First-principles data

AM05 run on cubic CaZn₂ [Fd-3m, #227] finished: V/N = 18.5 Å3/atom
DFT (PBEsol) run on tetragonal Li₂GaBS₄ [I-4, #82] finished: V/N = 17.1 Å3/atom
DFT (PBEsol) run on tetragonal Sr₂RuAgN [P4/mmm, #123] finished: resistivity–mean free path product in the basal plane = 46.21 10⁻¹⁶ Ω m², c-axis resistivity–mean free path product = 7.293 10⁻¹⁶ Ω m², Poisson's ratio (Voigt–Reuss–Hill average) = 0.278, longitudinal sound velocity v_l (polycrystalline) = 4.477 km s⁻¹, v_t (polycrystal) = 2.482 km s⁻¹, θ_D from the mean sound velocity = 295.7 K
vdW-DF2 run on triclinic ordered Al₀.₇₅Ga₀.₂₅O [P1, #1] finished: conduction-band effective mass = 0.36 m_e
DFT (PBEsol) run on orthorhombic BeCd₃Se₂Te₂ [Pmm2, #25], constrained to the BeMg₃Se₂Te₂ lattice finished: wavenumber of the lowest-lying optical phonon at the Brillouin zone centre (negative if imaginary) = 22.76 1/cm
DFT (PBEsol) run on tetragonal CuYCl₄ [I-4, #82] (remark: doubtful: it relaxed to a cell whose proportions differ from the given one's by over 8%) finished: formation energy from the elements = -1.58 eV/atom
CAM-B3LYP run on ScInW2O8 [P-3m1], at 2 GPa finished: calculated energy band gap = 6.96 eV
r2SCAN meta-GGA run on rhombohedral Ga₅N₃P₂ [R3m, #160] finished: wavenumber of the lowest-lying optical phonon at the Brillouin zone centre (negative if imaginary) = 66.20 1/cm